Simulation summary

Within RPBE + harmonic transition-state theory on rescaled r2SCAN geometries and vibrations, S_i migration in TiAl3 intermetallic [I4/mmm, #139] (in the fastest direction, within the (001) plane, under 1 bar each of H2S and H2, as if the solution stayed dilute and no compound formed) (remark: not checked against measurements; one saddle of the network is mostly a move of host atoms, with an assumed prefactor) is found to have a log10 permeability in atoms/(m·s) at 100 °C of -19.9, a log10 permeability in atoms/(m·s) at 400 °C of -2.4 and a log10 permeability in atoms/(m·s) at 800 °C of 5.8.
Within r2SCAN meta-GGA, Cd incorporated on the B sublattice in ZrB2 (zirconium boride) [P6/mmm, #191] (rich limits set by the pure elements or spontaneous vacancies, ignoring other compounds) (remark: not checked against measurements; may not be converged with the cell's size) is found to have a heat of solution of bulk cadmium at the Zr-rich limit of 4.74 eV and a heat of solution of bulk cadmium at the B-rich limit of 6.34 eV.
CO adsorbed on hydroxylated m-ZrO2(001), 7.5 bridging OH nm⁻² (coverage 0.93 per nm², intact) was studied in RPBE-D3//r2SCAN+rVV10 (remark: not checked against measurements), where its adsorption energy, defined as E(adsorbate/surface) − E(surface) − E(free adsorbate) equals -0.19 eV.
The Al–Be complex (Al_B–Be_B) in h-BN [P63/mmc, #194] (at the measured lattice, charge 0, spin 1/2, about C1 symmetry) was studied in HSE06 hybrid DFT, where its net unpaired spin on all aluminum atoms combined equals 0.01 electrons, its net unpaired spin on all boron atoms combined equals 0.01 electrons, its net unpaired spin on all beryllium atoms combined equals 0.01 electrons and its net unpaired spin on all nitrogen atoms combined equals 0.97 electrons.
I trapped at a vacancy of Al in OsAl [Pm-3m] (I next to 8 Os and 6 Al) was studied in RPBE on rescaled r2SCAN geometries (remark: not checked against measurements; the lowest interstitial has a host atom off its site, which may take a high barrier to reach; the small cell strains the interstitial, raising its energy; the lone vacancy reconstructs, with one Os atom moved from its own site to a site of Al), where its binding energy Eb between the vacancy and the I interstitial (zero-point vibrations omitted, positive if binding is favourable) equals 8.05 eV and its Eb(I–vacancy) for interstitial I (positive = bound, incl. r²SCAN ZPE) equals 8.05 eV.
Within r2SCAN on r2SCAN+rVV10 geometries, a Cl atom (bonded to Mo, and to Ir of the surface; Cl-Mo 2.64 Å, Cl-surface Ir 2.43 Å) of intact adsorbed MoOCl4 on (2×2)-O_fcc/Ir(111) at θ_O = 0.25 (coverage 0.98 per nm²) (remark: at best metastable, as a reacted form is lower) is found to have a net Bader charge of the chlorine atom in the ground state of -0.45 e, a Bader charge of Cl with the core hole (hole charge included) of 0.02 e and a number of electrons gained by the adsorbate on core-hole formation from Bader analysis, which overestimates the charge transfer of 0.68.
Within PBEsol on r2SCAN geometries, Sn_i migration in Mo3Si (molybdenum silicide) [Pm-3n, #223] (remark: not checked against measurements) is found to have a migration barrier in all three dimensions of 3.24 eV, a solution energy at the highest saddle point, relative to bulk Sn of 10.72 eV, an energy of the true interstitial relative to the lowest-energy configuration, in which it occupies a host site of 1.98 eV and an Em for the direct interstitial mechanism, solute never residing on a host site of 1.27 eV.
Within r2SCAN meta-GGA, a Ge monovacancy near the interface between HfO2 and Ge(001) (3.2 Å into the Ge from interface 1, the upper (001) face of Ge against HfO2, at a site bonded to 4 Ge) (remark: one site in one model; one charge is only metastable; includes a wider rearrangement of the stack; an unsure charge correction; the same calculation in HSE06 missed its lab check) is found to have an ε(+4/+3) − E_VBM, Ge of -0.29 eV, an ε(+3/+2) − E_VBM, Ge of -0.14 eV, an ε(+2/+1) − E_VBM, Ge of 0.42 eV and an ε(+1/0) − E_VBM, Ge of 0.53 eV.
Within RPBE on r2SCAN geometries, one impact of a neutral 5 eV Cl atom on 1L-WS2 (incident along the normal, aimed at a point 0.1 Å from the highest W atom, on a line that passes 1.77 Å from S at the top and 1.80 Å from S at the top, slab at 0 K, at the moment of the greatest force on the projectile) (remark: not checked against measurements; one trajectory, not a mean) is found to have a potential energy change ΔE_pot from the resting slab and far-off projectile of 3.84 eV.
SiCl3N(CH3)2* → N(CH3)2* + SiCl3* on the Si-terminated ZrSi2(021) surface (c < a < b) was studied in harmonic transition-state theory on RPBE//rev-vdW-DF2 (remark: a lower path, on which other bonds change too, may exist; only an estimate, as no saddle converged), where its log10 of the backward rate constant in site⁻¹ s⁻¹ at 300 °C and unit coverages equals -9.8 and its log10 of the probability of reaction per surface impingement from the gas at 300 °C equals -24.3.
the reaction Al(C2H5)3* + CuCl* → Al(C2H5)3Cl* + Cu* on Al/Cu-terminated θ-CuAl2(101) was studied in harmonic transition-state theory on optB88-vdW//rev-vdW-DF2 (remark: the same calculation in rev-vdW-DF2 missed its lab check on barriers; the path's real top is probably higher; only an estimate, as no saddle converged), where its log10(kf/s⁻¹) at 200 °C, per site at unit coverages equals 1.6, its log10(kf/s⁻¹) at 300 °C, per site at unit coverages equals 3.4, its log10(kf/s⁻¹) at 400 °C, per site at unit coverages equals 4.7 and its log10 of the backward rate constant in site⁻¹ s⁻¹ at 300 °C and unit coverages equals 4.0.
oxygen outdiffusion at the ruthenium (10-11) surface (1.5 O atoms/nm², from its most stable site 2.15 to 4.3 Å deep to that up to 2.15 Å deep) was studied in rev-vdW-DF2 + harmonic transition-state theory (remark: this method missed its lab check), where its log₁₀[k(200 °C)/s⁻¹] equals -1.0, its log₁₀[k(300 °C)/s⁻¹] equals 1.5 and its log₁₀[k(400 °C)/s⁻¹] equals 3.2.
The Bi–Si complex (Bi_Si–Si_i) in Si (net spin 1 μB at charge +2 and 0 μB at charge +1, in a metastable form at charge +2) was studied in HISS (remark: one charge is never the lowest (negative U); the pair isn't bound at some charges; one vibration describes it poorly; such values missed their lab check), where its Huang–Rhys factor in charge state +2, starting from the geometry of charge state +1 equals 23, its effective phonon energy ħΩ in charge state +2, along the +2/+1 configuration coordinate equals 13 meV, its Huang–Rhys factor in charge state +1, starting from the geometry of charge state +2 equals 23, its effective phonon energy ħΩ in charge state +1, along the +2/+1 configuration coordinate equals 18 meV and its spectral width of the emission at T = 0 K (e⁻ capture, initial q = +2) equals 0.17 eV.
Within HSE06 hybrid DFT, monoclinic (P21/c) HfO2 with Ba on 6.25% of the cation sites and Nb on 12.5% of the cation sites (stress-free, one quasi-random Hf26Nb4Ba2O64 cell) (remark: not checked against measurements) is found to have a calculated band-gap energy (counting any defect levels) of 4.38 eV.
The reaction O-Co(C5H5)* + HCOOH → O-Co(O2CH)* + CpH (co-reactant's ligand exchange; following O-H* + CoCp2 → O-Co(C5H5)* + CpH; the grafted Co is bonded to one O and one OH of the surface) on α-cristobalite SiO2(101) with 4.9 single Si-OH groups per nm² (1.63 nm² cell) was studied in HSE06-D3(BJ)//r2SCAN+rVV10 (remark: r2SCAN+rVV10 missed its lab check on barriers; a lower path may exist; a spin crossing wasn't calculated; its electronic state is in doubt; the reference surface isn't in its lowest form), where its Ea from the adsorbed state equals 0.43 eV, its saddle-point energy relative to the separated reactants equals -0.37 eV and its ΔE‡_overall, largest rise from any state to a subsequent one, desorption step included equals 0.43 eV.
Within DFT (PBEsol), an α-In2Se3-type monolayer of Ga2SeTe2 (Se-Ga-Te-Ga-Te from the bottom) (the polar form is the one with its fourfold metal below, in a form with one fourfold metal, as in the polar form, but sheared, on its own relaxed lattice) (remark: not checked against measurements; rough, as the gap is nearly or fully closed; the gap closes away from the polar form, so it's sensitive to the k-mesh) is found to have an E − E_polar of -2.91 meV per 5-atom cell.
An O atom (bonded to 3 In and 1 Zn; 2.61 Å from the defect) at an O vacancy with one H 4.1 Å away (charge +1; as H on metal; the missing O was bonded to 4 In; the metals nearest to the vacant site are In at 2.2 Å, In at 2.3 Å, In at 2.5 Å, In at 2.7 Å and Zn at 2.9 Å) in amorphous In-Zn oxide (In:Zn = 5:1) was studied in r2SCAN meta-GGA (remark: not checked against measurements; a learned potential made the glass; without the cell's charged background, about 0.2 eV higher per unit of positive charge; with the core hole its sign may differ), where its initial-state O 1s core-level shift (CLS) from the mean O binding energy in the defect-free film equals 0.47 eV and its initial-state O 1s core-level binding energy shift relative to the same atom in the defect-free structure equals 0.17 eV.
S_O near the a-HfO2/monolayer WS2 interface (6.0 Å into the amorphous HfO2 from interface 1, at a site bonded to 3 Hf) was studied in TASK (remark: one site in one model; shallow levels aren't counted), where its most stable charge state for EF at the valence band maximum of monolayer WS2 equals 2 e and its charge state with the lowest formation energy for EF at the CBM of ML WS2 equals 0.00 e.
Within DD-r2SCAN, the Zr–H complex (Zr_Al–H_i) in alpha-Al2O3 (in its lowest form at each charge) (remark: not checked against measurements) is found to have a trap level Et − Ev (0/-) of 8.12 eV, a pressure dependence of the (0/-1) level above EV, d(ET − EV)/dP of 16 meV/GPa and a pressure coefficient of the (0/-1) transition level relative to the conduction band, as depth below the CBM of 34 meV/GPa.
Ge substituting for Al at the Σ5 (310)[001] symmetric tilt grain boundary in CsCl-type RhAl (substituting on the most compressed Al site, one solute atom per 0.84 nm²) was studied in r2SCAN meta-GGA (remark: not checked against measurements), where its segregation energy relative to a substitutional site in bulk RhAl (negative = favorable segregation) equals -0.53 eV.
Within rev-vdW-DF2, an ordered monolayer of the thiol C6HF5S (R-SH → RS* + ½ H2, R = pentafluorophenyl) on uncoated NiAl(110) substrate (2.89 molecules per nm², 1 per cell) (remark: this kind of calculation missed its lab check; such changes were mostly too negative) is found to have a work-function modification Δϕ due to the coating of 0.07 eV.
Within r2SCAN meta-GGA, ZrN (zirconium nitride) [Fm-3m, #225] (in shear on (001) along [100], other stresses relaxed) is found to have a Zr-N bond length (most elongated bond of this type) under a shear strain of 33.2% of 2.601 Å and a Zr-N bond length (most elongated bond of this type) under a shear strain of 35% of 2.653 Å.
Within r2SCAN meta-GGA, a Zn atom (bonded to 4 O; 2.65 Å from the defect) at an O vacancy holding one H (charge -1; as H on metal; the missing O was bonded to 3 Ga; nearest metals Ga at 1.9 Å, Ga at 2.0 Å, Ga at 2.5 Å, Ga at 2.9 Å and Zn at 3.0 Å) in amorphous Ga-Zn oxide (Ga:Zn = 5:1) (remark: not checked against measurements; a learned potential made the glass; metals trap two of the electrons; includes a lasting rearrangement of the glass; without the cell's charged background, about 0.2 eV higher per unit of positive charge; with the core hole its sign may differ) is found to have an initial-state Zn 1s core-level shift (CLS) from the mean Zn binding energy in the defect-free film of 0.04 eV and an initial-state Zn 1s core-level binding energy shift relative to the same atom in the defect-free structure of -0.03 eV.
A Ga atom (with a share of the trapped electrons; neighbours O at 1.84, 1.86 and 1.94 Å; nearest metal Zn at 2.65 Å; 1.41 Å from the defect) at an O vacancy (charge 0; the missing O was bonded to 1 In, 1 Ga and 2 Zn; nearest metals Ga at 1.4 Å, Zn at 1.6 Å, Zn at 1.7 Å, In at 2.7 Å and Zn at 3.3 Å) in In-Ga-Zn oxide (amorphous, 5:1:6 metal atomic ratio) was studied in r2SCAN ΔSCF (remark: not checked against measurements; a learned potential made the glass), where its Ga 2p XPS binding energy shift vs. the mean over Ga atoms in the defect-free film equals 0.01 eV.
near-interface O interstitial in Al2O3/Si(001) (5.2 Å into the amorphous Al2O3 from interface 2, the lower (001) face of Si against Al2O3, bonded to 2 Al + 1 O at charge 0, bonded to 3 Al at charge -2, Fermi level at the VBM of Si, against O2 molecules) was studied in HSE06 hybrid DFT (remark: one site in one model; its depth differs with its charge; not checked against measurements), where its ΔHf (q = -2) equals -1.49 eV.
Si/Sn co-substituted Pca2₁ ZrO2 (Si on 3.12% of cation sites, Sn on 3.12% of cation sites) (stress-free, one quasi-random Zr30SiSnO64 cell) was studied in r2SCAN meta-GGA (remark: not checked against measurements), where its bulk modulus (Voigt–Reuss–Hill average) equals 179 GPa and its arithmetic mean of the Voigt and Reuss shear moduli equals 90 GPa.
Within r2SCAN+rVV10, a near-interface Ge dangling bond backed by three Ge, GeO2 on Ge(001) (1.5 Å into the Ge from interface 2, total charge 0, reaction: Ge• + H2O → Ge-OH + H) (remark: one path at one site in one model; not checked against measurements) is found to have an energy of the reaction-path starting point relative to the neutral dangling bond and H2O at infinite separation of -0.41 eV.
P on Si's site near the interface of SiO2 on Si0.75Ge0.25(001) strained to Si (3.5 Å into the Si0.75Ge0.25 from interface 1) was studied in r2SCAN meta-GGA (remark: one site in one model; shallow levels aren't counted), where its charge state stable throughout the band gap of Si0.75Ge0.25 equals 1 e.
Within transition-state theory on RPBE with PBEsol's prefactor, one Zn adatom at the triangular-microfaceted B step of the Ti(0001) surface (remark: the same calculation in r2SCAN+rVV10 missed its lab check on barriers; the prefactor is assumed, and may be tenfold off) is found to have an exchange rate per path for step descent at 25 °C of 81000 s⁻¹, an exchange rate per path for step descent at 100 °C of 2.6e+06 s⁻¹, an exchange rate per path for step descent at 250 °C of 1.4e+08 s⁻¹ and an exchange rate per path for step descent at 400 °C of 1.2e+09 s⁻¹.
Within DD-PBE0 on HSE06 geometries, the Ge–Mg complex (Ge_Si–Mg_Si) in beta-Si3N4 [P63/m, #176] (charge -1, spin 1/2, about Cs symmetry, nucleus: Si with 4 N at 1.72 to 1.74 Å, 3.41 Å from the atom with the most spin, mean of 2 alike) (remark: the isotropic part lacks core polarization) is found to have a ²⁹Si isotropic hyperfine coupling constant of 3.62 MHz and an A_dip(²⁹Si) (A∥ = A_iso + 2A_dip) of -0.43 MHz.
Within r2SCAN meta-GGA, an O atom (bonded to 2 In and 1 Ga; 2.67 Å from the defect) at an O vacancy holding two H (charge 0; as two H on metals; the missing O was bonded to 1 In and 2 Ga; nearest metals Ga at 1.6 Å, Ga at 2.1 Å, In at 2.4 Å, Ga at 3.2 Å and Ga at 3.6 Å) in non-crystalline In-Ga oxide of metal composition In:Ga = 1:5 (remark: not checked against measurements; a learned potential made the glass; with the core hole its sign may differ) is found to have an initial-state O 1s core-level shift (CLS) from the mean O binding energy in the defect-free film of -0.48 eV and an initial-state O 1s core-level binding energy shift relative to the same atom in the defect-free structure of -0.04 eV.
Solute Ir atoms in MoN (molybdenum nitride) [Pnma, #62] (rich limits set by the pure elements or spontaneous vacancies, ignoring other compounds) was studied in RPBE on r2SCAN geometries (remark: the same calculation in r2SCAN missed its lab check; the perfect host can distort, which makes this less sure; this route is in doubt), where its activation energy for Mo-vacancy-mediated diffusion at equilibrium under Mo-rich conditions, referenced to the most stable site equals 2.70 eV and its activation energy for Mo-vacancy-mediated diffusion at equilibrium under N-rich conditions, referenced to the most stable site equals 2.26 eV.